Calculated properties

* Zr2PtPd3Si4 (P-4m2): PBEsol volume 15.8 A^3/atom
* Hf7Rh6 (R-3m): PBEsol+DMFT maximum PM-phase persistent d-shell moment 0.024 μ_B, instantaneous d-shell moment (maximum over sites) 1.235 μ_B, quasiparticle mass enhancement 1.029
* Fe3CoPt2 (P2/m), -3.6% biaxial strain in the (010) plane: PBEsol magnetic moment 1.79 μB per atom
* Ge3Bi2Te6 (R-3m), +5.4% shear strain between [1-100] and [0001]: LDA mh* (harmonic average over directions) 0.057 m_e, E_strain 7.581 meV atom⁻¹, shear stress τ 0.665 GPa
* tin disulfide, isolated sheet, +3% biaxial strain in its plane: PBEsol+D3(BJ) E_strain 18.50 meV atom⁻¹, average in-plane stress (tensile positive) 2.485 N/m
* Cd2WVN4 (P-6m2): r²SCAN crystallographic density Dx 9.612 g cm⁻³, average nearest-neighbor distance 2.172 Å, lattice parameter a 2.964 Å, length of lattice vector c 11.71 Å, mean bond length between the V site and its 6 nearest neighbours 2.069 Å
* HoCo3B2 (P6/mmm): HSE06 calculated bandgap energy 0.00 eV
* Nb3Mn2Ag (P4/mmm): PBEsol B0 192 GPa
* Fe3Pt12Al (P4/mmm): HSE06 (remark: not the ground state) calculated bandgap energy 0.00 eV
* CaVSe3 (Pnma): r2SCAN+rVV10 N(E) within ~0.4 eV of EF 0.473 states/eV per atom, spin polarization near the Fermi level 80.53 %, max. atomic spin moment ms 1.597 μ_B
* ZrHf2Al4 (I4/mmm), on the lattice of ZrTa2Al4: SG4 N(E) within ~0.2 eV of EF 0.607 states/eV per atom
* BaGe3O4 (P-62c), on the lattice of BaSn3O4: TASK electron band mass 0.48 m_e
* In3Ga2AsSb4 (R3m), +0.5% biaxial strain in the (0001) plane: PET-OMAD-S (machine-learned potential) E_strain 0.426 meV atom⁻¹, mean in-plane normal stress in the tension-positive convention 0.441 GPa
* Ba2Y2O4IBr (P4mm): BEEF-vdW electron band mass 0.62 m_e
* ordered Rb0.25K0.75I (Cmmm): HSE06 Debye characteristic temperature from elastic data 124.0 K
* Sn2Hg2SeTe3 (Cmmm): PET-OMAD-S (machine-learned potential) polycrystalline shear modulus in the Voigt-Reuss-Hill approximation 18.39 GPa, E_VRH 49.02 GPa, νH 0.333, speed of sound (longitudinal, polycrystalline) 2.983 km/s, transverse elastic wave velocity in the polycrystal 1.493 km/s, Debye characteristic temperature from elastic data 164.8 K